Calculated properties

[DFT (r2SCAN)] La₄Re₆O₁₉ (I23, #197): bulk modulus = 134 GPa